O-covered Ir(111) (0.25 ML, fcc sites, 2×2), O atom (bonded to C and Mo) of intact adsorbed Mo(CO)6, adsorbed at an areal density of 0.98/nm² / r2SCAN ΔSCF on r2SCAN+rVV10 geometries (remark: its lab check passed, but had no case like this; partly dissociated, with a bond stretched by over 18%; at best metastable, as a reacted form is lower; a bond of the surface opens) / core-level O 1s binding energy (from the Fermi level, calibrated to one measured line): 532.65 eV
the aqueous cleavage of the Si-B bond of Si(OH)3-BH3⁻ (a cluster model of boron-doped silicon) by HF, 3 further explicit waters, etchant at 1 mol/L, direct path with no adduct / ωB97M-V/C-PCM//B3LYP-D4 (remark: this method missed its lab check) / Gibbs energy of the reactant complex relative to the separated reactants (25 °C): 8.2 kJ/mol / Gibbs energy of the first transition state relative to the separated reactants (H transfer, 25 °C): 72.6 kJ/mol / Gibbs energy of the intermediate relative to the separated reactants (with the bond whole, 25 °C): 5.3 kJ/mol / Gibbs energy of the second transition state relative to the separated reactants (Si-F forms and Si-B breaks, 25 °C): 29.6 kJ/mol / Gibbs energy of the product complex relative to the separated reactants (25 °C): -113.9 kJ/mol
InGaZnO4 in a low-density amorphous state at 5.24 g/cm³, H atom (of a hydroxyl; nearest O at 0.972 and 2.28 Å; its O has Zn at 2.01 Å (which has 4 O), In at 2.26 Å (6 O), In at 2.29 Å (3 O)) at interstitial H (charge -1; as a hydroxyl; nearest metals Zn at 2.4 Å, Ga at 2.6 Å, In at 2.6 Å, In at 2.7 Å and Ga at 2.9 Å) / LAK on r2SCAN geometries (remark: such values missed their lab check, which had only other elements; a learned potential made the glass; metals trap two of the electrons, and in HSE06 such forms are almost never as stable as charge +1) / quadrupole coupling C_Q of ²H: 0.281 MHz / field-gradient asymmetry η: 0.04
Al-O bond scission by aqueous OH⁻ in Al(OH)2(H2O)-OSi(OH)3 (a model cluster for Al silicate), 3 further explicit waters, etchant at 1 mol/L / r2SCAN-D4/SMD//B3LYP-D4 (remark: this method missed its lab check; includes the metal's uptake of water; the metal may hold too few waters; forms with a further bridge, which can be much lower, were left out) / Gibbs energy of the reactant complex relative to the separated reactants (25 °C): -79.9 kJ/mol / Gibbs energy of the product complex relative to the separated reactants (25 °C): -64.5 kJ/mol